{"compound": "Ru grain boundary diffusion along the Σ9 (221)[11̄0] symmetric tilt boundary in fcc Rh", "method": "DFT (PBEsol)", "remark": "the same calculation in r2SCAN missed its lab check; not relaxed in its magnetic state", "ΔE_seg (reference: most stable solute site in bulk Rh, negative = segregation favored) [eV]": -0.05}